Simulation summary

Calculations on a Si dangling bond (backed by three N) with the Si replaced by P, near the interface of Si$_{3}$N$_{4}$ on the polar faces of GaN (5.1 Å from the N-face GaN (000-1) interface (interface 2) into the amorphous Si$_{3}$N$_{4}$) with HSE06 hybrid DFT (remark: one site in one model; this method missed its lab check) yield a P-31 A$_{iso}$ for the atom with the most unpaired spin in the +1 charge state of 1639.3 MHz.
Calculations on a phosphorus interstitial defect in ordered Mg$_{0.75}$Cd$_{0.25}$Te (P-43m, #215) (ordered compound, μ$_{i}$ set to the pure elements) with HSE06 hybrid DFT (remark: a lower state may be missing; the guest may have taken a host atom's site; not checked against measurements) yield a formation energy in the +3 charge state with the Fermi level at the valence band maximum of 0.92 eV.
With r2SCAN meta-GGA, we obtain for an In atom (bonded to 6 O at 2.08 to 2.55 Å) in In-Ga-Zn oxide (amorphous, 2:3:1 metal atomic ratio) (pristine, quenched model 3) (remark: such values missed their lab check, which had only other elements; a learned potential made the glass) a ¹¹⁵In NQCC (C_Q) of 123 MHz and an electric field gradient asymmetry parameter of 0.79.
Calculations on gaseous FeCp2 (name: bis(cyclopentadienyl)iron) with binary-encounter-Bethe (BEB) theory on G0W0 levels//ωB97X-D3(BJ) (remark: not checked against measurements) yield a total cross section for ionization by electron impact at 50 eV of 27.6 Å², a total cross section for ionization by electron impact at 70 eV of 29.1 Å², a total cross section for ionization by electron impact at 100 eV of 28.5 Å², a total cross section for ionization by electron impact at 200 eV of 23.1 Å², a total cross section for ionization by electron impact at 500 eV of 13.9 Å² and a total cross section for ionization by electron impact at 1000 eV of 8.56 Å².
Calculations on SiH$_{2}$Cl$_{2}$ on Si-terminated NbSi$_{2}$(10-12) with 3.9 preadsorbed N(CH$_{3}$)$_{2}$ per nm² (slab area 1.53 × 10⁻¹⁴ cm² per cell) with optB88-vdW//rev-vdW-DF2 (remark: the same calculation in rev-vdW-DF2 missed its lab check on clean surfaces; an adsorbed state may be short-lived; it may split as it lands; it binds differently on the clean surface) yield a change in adsorbate binding energy from the clean surface (positive = weakened, negative = strengthened) of 0.31 eV.
Calculations on a surface O atom (bonded to 2 H and Ti; donating an H bond to O; 0.1 Å above the adsorbate-free surface's top heavy atom) beside reacted SiH2I2 (split into H2ISi (on O) and I (on Ti)) on hydroxylated anatase TiO$_{2}$ (001) facet with 4.7 singly coordinated OH groups per nm² (surface coverage 0.78 nm⁻²) with r2SCAN ΔSCF on r2SCAN+rVV10 geometries (remark: its lab check passed, but had no case like this; the real surface's full reconstruction is left out; other products may be lower) yield an O 1s binding energy (referenced to the vacuum level of the adsorbate-free surface, calibrated to one measured line) of 538.92 eV, an O 1s BE shift from the substrate signal of 3.27 eV, a ΔBE_initial(O 1s) vs. substrate peak of 1.22 eV and a final-state component of the O 1s CLS (referenced to the substrate line) of 2.05 eV.
With LAK with a full core hole on r2SCAN geometries, we obtain for an O atom (neighbours Zn at 1.83 Å (which has 3 O), Zn at 2.07 Å (4 O), Zn at 2.08 Å (4 O), Zn at 2.09 Å (4 O); 2.38 Å from the defect) at an O vacancy (charge +2; the missing O was bonded to 1 In and 3 Zn; nearest metals Zn at 2.1 Å, Zn at 2.3 Å, In at 2.6 Å, Zn at 2.9 Å and Zn at 2.9 Å) in amorphous In-Zn oxide (In:Zn = 1:2) (1 eV broadening, energy scale calibrated to ZnO's measured peak) (remark: such values missed their lab check; a learned potential made the glass) a X-ray absorption onset E$_{onset}$ at the O K edge (0.25 Mb criterion) of 531.31 eV, a centre of gravity of the oxygen K-edge X-ray absorption spectrum over 528–548 eV of 538.34 eV, an O K-edge XAS peak position (1st of 4 peaks) of 533.2 eV, an O K-edge NEXAFS peak energy (2nd peak out of 4) of 534.7 eV, a position of the 3rd of 4 oxygen K-edge X-ray absorption peaks of 537.9 eV and a position of the 4th of 4 absorption peaks at the O K edge of 543.7 eV.
Calculations on a sulfur substitutional neighboring a chlorine interstitial defect in diamond cubic elemental silicon (Fd-3m, #227) (minimum-energy configuration at every charge state) with HSE06 hybrid DFT yield a lowest eigenvalue of the elastic dipole tensor in charge state +1, with the Fermi level at the VBM (positive for lattice expansion) of 0.0 eV, a middle eigenvalue of the elastic dipole tensor, charge state +1, E$_{F}$ at the valence band maximum (positive for lattice expansion) of 0.8 eV and a P$_{max}$(q = +1, E$_{F}$ = E$_{VBM}$), largest eigenvalue of the elastic dipole tensor (positive = expansion) of 31.1 eV.
Calculations on the reaction O-H* + O-Sn(iPr)(NMe2)2* → (O)2Sn(iPr)(NMe2)* + HNMe2 (later ligand exchange; following O-H* + Sn(iPr)(NMe2)3 → O-Sn(iPr)(NMe2)2* + HNMe2; the grafted Sn is bonded to one O of the surface) on amorphous SiO$_{2}$ with a surface OH density of 4.1 nm⁻² (simulation box cross-sectional area: 1.45 nm2) with HSE06-D3(BJ)//r2SCAN+rVV10 with a CCSD(T) cluster correction (remark: r2SCAN+rVV10 missed its lab check on barriers; may be largely strain; one patch of a glass that a learned potential made) yield a reaction barrier of 0.26 eV, a ΔE‡_rev (adsorbed products → TS) of 0.48 eV and an overall barrier E$_{b}$ (biggest climb from any state to a downstream state, up to and including desorption) of 0.74 eV.
With ωB97M-V/C-PCM//B3LYP-D4, we obtain for the aqueous cleavage of the Si-O bond of Si(CH=CH2)(CH3)2-OSiH3 (a cluster model of a silylated oxide or low-k film) by water (helped by H3PO4) (3 further explicit waters, etchant at 1 mol/L, an alternative to the lowest path found, direct path with no adduct) (remark: this method missed its lab check) an effective activation Gibbs energy at 25 °C (maximum rise above the lowest preceding minimum, reactants included) of 116.2 kJ mol⁻¹.
With PBE0-D3(BJ) on r2SCAN+rVV10 geometries, we obtain for one H2O molecule in amorphous Hf2Si2O5N2 (at one cell's lowest site, centred 2.45 Å from the nearest atom of the undisturbed glass, closest contact H to O 1.98 Å) (remark: not checked against measurements; a learned potential made the glass; for the intact gas, which may also react with the glass) a ΔE$_{sol}$ (free gas → dissolved state, negative if exothermic) of -1.17 eV.
Calculations on an oxygen atom occupying a nitrogen lattice site neighboring a silicon atom occupying a boron lattice site in boron nitride (F-43m, #216) (charge +1, spin 1/2, about Cs symmetry, nucleus: Si with 1 O at 1.66 Å and 3 N at 1.69 to 1.75 Å, part of the defect, 2.54 Å from the atom with the most spin) with HSE06 hybrid DFT (remark: this charge is never the stable one) yield a Voronoi atomic spin population ρ of 0.163 electrons, a net s-electron spin within the atom's projector augmented-wave sphere of 0.013 electrons, an integrated p spin density inside the atomic PAW sphere of 0.049 electrons and a d-orbital spin population in the atom's PAW sphere of 0.026 electrons.
With r2SCAN + T-matrix and Boltzmann transport, we obtain for Al on In's site in ZnInGaO4 (R3m) (ordered model, neutral, 1e20 defects/cm³) (remark: this method missed its lab check; the real, disordered material conducts heat much less well) a c-axis lattice thermal conductivity κ$_{L}$ at room temperature of 16.4 W/(m·K).
Calculations on an O atom (bonded to 1 In and 3 Zn; 2.69 Å from the defect) at an O vacancy with one H 2.0 Å away (charge -1; as H on metal; the missing O was bonded to 3 In and 1 Zn; the metals nearest to the vacant site are Zn at 1.5 Å, In at 2.0 Å, In at 2.3 Å, In at 2.8 Å and In at 3.0 Å) in amorphous indium zinc oxide with an atomic In:Zn ratio of 1:1 with r2SCAN meta-GGA (remark: such values missed their lab check; a learned potential made the glass; it may ionize in a larger cell; metals trap two of the electrons, and in HSE06 such forms are almost never as stable as charge +1) yield a ¹⁷O quadrupolar coupling constant C_Q of -0.96 MHz and an electric field gradient asymmetry parameter of 0.33.
With r2SCAN+rVV10, we obtain for a polar o-phase (Pca21) ZrO$_{2}$ (001) film with 12 layers of metal ions and vacuum on both sides (polar axis along c, 1×2 supercell, 1 O²⁻ transferred from the negative to the positive surface per 53 Å²) (remark: not checked against measurements) a (d_4,5 − d$_{bulk}$)/d$_{bulk}$ for cation planes numbered from the +P face of -0.3 % and a (d_5,6 − d$_{bulk}$)/d$_{bulk}$ for cation planes numbered from the +P face of -0.3 %.
Calculations on the arsenic vacancy (V_As) close to the interface of gallium-terminated GaAs(001) with HfO$_{2}$ (GaAs side of interface 1 (upper cation-terminated (001) face, against HfO$_{2}$), 1.8 Å deep, coordinated by 4 Ga) with HSE06 hybrid DFT (remark: one site in one model; one charge is only metastable; the defect moves or rebonds away from this site; not converged with the cell's size; this method missed its lab check; includes rebonding) yield a vertical charge transition level above the GaAs VBM (charge -4 → -3) of 1.57 eV, an ionic relaxation energy in charge state -3 after a vertical transition from charge state -4 of 0.68 eV and a ΔQ = (Σ m$_{i}$ ΔR_i²)^½ between charge states -3 and -4 of 30.1 amu^½ Å.
Calculations on Pd migration by the vacancy mechanism in RhAl (Pm-3m) (on Rh's site, paired with a vacancy of Rh) with PBEsol on r2SCAN geometries (remark: the same calculation in r2SCAN missed its lab check; an upper bound) yield an extrinsic diffusion activation energy (fixed vacancy concentration) of 3.36 eV.
Calculations on BAs (F-43m) with 6.25% of the As atoms replaced by Te (2.3×10²¹ cm⁻³) (without spin-orbit coupling, periodic arrangement of neutral dopant atoms, undoped bulk r2SCAN cell dimensions) with TASK on r2SCAN geometries (remark: not checked against measurements) yield an electron Fermi energy referenced to the conduction band edge of 0.466 eV.
Calculations on extra O atom at an interstitial site near the amorphous Al$_{2}$O$_{3}$/amorphous InGa$_{3}$Zn$_{2}$O$_{8}$ interface (0.2 Å deep in the amorphous InGa$_{3}$Zn$_{2}$O$_{8}$ measured from interface #1, number of bonds: 1 to O for charge +2 e, 2 to Ga and 2 to Zn for charge -2 e) with HISS (remark: one site in one model; includes a wider rearrangement of the stack; the defect moves or rebonds away from this site; the same calculation in HSE06 missed its lab check) yield a U_eff (q = +1) of 0.44 eV.
Calculations on an In atom (bonded to 4 O; to 5 O without the defect; 2.09 Å from the defect) at an O vacancy (charge +2; the missing O was bonded to 1 In, 1 Ga and 1 Zn; nearest metals In at 2.1 Å, Zn at 2.3 Å, Ga at 2.6 Å, Ga at 3.7 Å and Ga at 3.9 Å) in In-Ga-Zn oxide (amorphous, 1:2:1 metal atomic ratio) with LAK on r2SCAN geometries (remark: such values missed their lab check, which had only other elements; a learned potential made the glass; the sign means little, as η is near 1) yield a ¹¹⁵In NQCC (C_Q) of -330 MHz.
With r2SCAN meta-GGA, we obtain for Zn-Hf co-doped h-BN-like GaN (16.7% Zn, 16.7% Hf of cation sites), constrained to be planar (epitaxially strained to the (0001) plane of the wurtzite phase at +2% biaxial strain, single Ga$_{32}$Zn$_{8}$Hf$_{8}$N$_{48}$ SQS) (remark: not checked against measurements) a ΔE relative to the wurtzite film of 288.6 meV per formula unit.
Calculations on a surface As atom (bonded to Ga and As, and to Cl of the adsorbate; 0.1 Å above the adsorbate-free surface's top heavy atom) beside reacted ClF3 (split into Cl (on As and In), F (on Ga), F (on In) and F (on Ga and In)) on clean (110) surface of In$_{0.5}$Ga$_{0.5}$As (surface coverage 0.69 nm⁻²) with r2SCAN on r2SCAN+rVV10 geometries (remark: the alloy is an ordered stand-in; other products may be lower) yield a net Bader charge of the arsenic atom in the ground state of 0.22 e.
With r2SCAN on PBEsol geometries, we obtain for substitutional Cu (Au site) at the 1/2⟨110⟩ dislocation of 60° character in gold (Fm-3m, #225) (b = 1/2⟨110⟩, line direction ⟨110⟩, slip plane (111), defect spacing of 8.7 Å along the line) (remark: this method missed its lab check in other metals) a defect–dislocation interaction energy, with attraction counted as positive of 0.08 eV.
Calculations on Si-Ge bond breaking by F⁻(aq) in SiGe modeled as a SiH$_{2}$(GeH$_{3}$)-GeH$_{3}$ cluster (1 additional explicit water molecule(s), etchant 1 mol/L, associative pathway) with ωB97M-V/SMD//B3LYP-D4 (remark: this method missed its lab check; with so few waters the separated reactants lie too high, so the etchant seems too reactive) yield an electronic energy of the product complex relative to the isolated reactants of -93.0 kJ mol⁻¹.
Calculations on perovskite-phase GdScO$_{3}$ (P21/c phase, (111) film, biaxial strain of -2%, a ≤ b ≤ c in pseudocubic notation) with r2SCAN+rVV10 (remark: this method missed its lab check; r2SCAN+rVV10 missed a lab check of how strain shifts anatase's soft mode) yield an ω$_{soft}$ (E ∥ a) of 130 cm⁻¹, a soft-mode frequency ω$_{s}$ in the b direction of 175 cm⁻¹, a soft-mode frequency along the c axis of 175 cm⁻¹, a fractional soft-mode contribution to ε$_{ion}$ along a of 0.60, a soft-mode fraction of the ionic dielectric tensor component ε$_{ion}$,bb of 0.25 and a soft-mode share of the c-axis lattice permittivity of 0.25.
With r2SCAN+rVV10 on r2SCAN geometries, we obtain for an extra Ni atom in amorphous Zr2Al2O7 (charge 0, mean over cells) (remark: not checked against measurements; a learned potential made the glass; charge or spin leaves the guest in some cells; an electronic state is unsure) a migration barrier over 10 Å from the lowest-energy site of 1.87 eV.
Calculations on the splitting of MoO$_{2}$(OH)-OMoO$_{2}$OH (MoO$_{3}$ model cluster) at the Mo–O bond by H$_{2}$O$_{2}$ (its O–O bond remaining unbroken) under aqueous conditions (1 M etchant, 3 more waters treated explicitly, bond from the metal to the incoming group forms first) with ωB97M-V/C-PCM//B3LYP-D4 (remark: this method missed its lab check; includes the metal's uptake of water; the metal may hold too few waters; forms with a further bridge, which can be much lower, were left out) yield a Gibbs energy ΔG at 25 °C of the third intermediate referenced to the separated reactants (uncleaved bond, new ligand other than water at the metal centre) of -16.9 kJ mol⁻¹, a Gibbs free energy change at 25 °C on going from the separated reactants to transition state 4 (breaking of the Mo-O bond) of 28.5 kJ mol⁻¹ and a relative Gibbs energy of the post-reaction complex (25 °C, separated reactants as zero) of -13.8 kJ mol⁻¹.
Calculations on MoO$_{2}$F$_{2}$* on Si-precovered Mo(110), 10.7 Si nm⁻² (slab area 1.12 × 10⁻¹⁴ cm² per cell) with RPBE//rev-vdW-DF2 (remark: the same calculation in rev-vdW-DF2 missed its lab check on clean surfaces; the surface itself rearranges; an adsorbed state may be short-lived) yield an E$_{ad}$ (negative = bound) of -1.13 eV.
Calculations on an O atom (bonded to 4 In; 3.25 Å from the defect) at an O vacancy holding one H (charge +1; as H on metal; the missing O was bonded to 4 In; nearest metals In at 2.1 Å, In at 2.2 Å, In at 2.6 Å, In at 2.6 Å and In at 3.7 Å) in In-Ga-Zn oxide (amorphous, 3:1:1 metal atomic ratio) with HSE06 on r2SCAN geometries (remark: such values missed their lab check; a learned potential made the glass) yield a ¹⁷O quadrupolar coupling constant C_Q of 2.03 MHz.
Calculations on a zirconium atom occupying an aluminum lattice site neighboring a hydrogen interstitial defect in alpha-aluminum(III) oxide (R-3c, #167) (minimum-energy configuration at every charge state) with HSE06 hybrid DFT (remark: the pair may not be bound; not checked against measurements) yield a lowest eigenvalue of the elastic dipole tensor in charge state +2, with the Fermi level at the VBM (positive for lattice expansion) of 14.0 eV, a middle eigenvalue of the elastic dipole tensor, charge state +2, E$_{F}$ at the valence band maximum (positive for lattice expansion) of 21.7 eV and a P$_{max}$(q = +2, E$_{F}$ = E$_{VBM}$), largest eigenvalue of the elastic dipole tensor (positive = expansion) of 43.0 eV.
With harmonic transition-state theory on rev-vdW-DF2, we obtain for the reaction Ni(Me-amd)2* + H* → Ni(Me-amd)* + HMe-amd* on Ni/Si-terminated NiSi(111) precovered with 2.6 H per nm² (1.54 nm² cell, HMe-amd: N,N'-dimethylacetamidine, Me-amd: N,N'-dimethylacetamidinate) (remark: this method missed its lab check on clean surfaces' barriers; the layer rearranges into a higher form than its reference, and a lower one may exist; may be too fast, as any rise to the separated fragments isn't counted) a log10 of the forward rate constant in site⁻¹ s⁻¹ at 200 °C and unit coverages of 1.8, a log10 of the forward rate constant in site⁻¹ s⁻¹ at 300 °C and unit coverages of 3.8 and a log10 of the forward rate constant in site⁻¹ s⁻¹ at 400 °C and unit coverages of 5.2.
Calculations on a strontium atom occupying a gallium lattice site in monoclinic gallium sesquioxide (1×10²⁰ defects per cm³ on octahedral gallium sites, each of charge -1, ignoring scattering by free electrons and holes, mean over crystal directions) with PBEsol (partly with r2SCAN force constants) + T-matrix and Boltzmann transport (remark: the same calculation in r2SCAN missed its lab check on dopants that give free carriers; the defect's scattering is probably a little low) yield a k$_{L}$ (T = 300 K, boundary scattering length 20 nm) of 4.93 W/(m·K), a k$_{L}$ (T = 300 K, boundary scattering length 100 nm) of 7.31 W/(m·K) and a k$_{L}$ (T = 300 K, boundary scattering length 1000 nm) of 10.5 W/(m·K).